Computed values

Within transition-state theory on r2SCAN+rVV10, the reaction O-H* + HfCp(NMe2)3 → O-Hf(C5H5)(NMe2)2* + HNMe2 (HfCp(NMe2)3 = (cyclopentadienyl)tris(dimethylamido)hafnium) at a full inhibitor layer of bis(dimethylamino)dimethylsilane (bound by SiMe2(NMe2)2 + H* → SiC4H12N* + C2H7N; 2.1 per nm²), less one molecule per cell, on amorphous SiO2 with 4.1 OH per nm² (1.45 nm² cell, gas at 10 Pa) (remark: not checked against measurements; one patch of a glass that a learned potential made; the reference layer relaxed to a lower form; the slab has a lower form; with estimated vibrations) is found to have a Arrhenius activation energy of the reaction from the adsorbed state (250 °C) of 0.14 eV, a log10 of the prefactor of the reaction from the adsorbed state in s⁻¹ (250 °C) of 12.3, a log10 of the rate constant of the reaction from the adsorbed state in s⁻¹ (250 °C) of 11.0, a log10 of the reverse rate constant in s⁻¹ (250 °C) of 4.7 and a log10 of the reaction probability per collision (250 °C) of -0.8.